Computed values

Formula; Symmetry; Functional; Remark; Result
Ni2Mn; P-3m1; DFT (PBEsol); not the ground state; orbital moment m_orb of the most strongly magnetic element 0.009 Bohr magnetons
tetragonal yttrium cobalt germanide YCo₂Ge₂; I4/mmm; HSE06 hybrid DFT; -; density of states within about 0.2 eV of the Fermi energy 0.232 states/eV per atom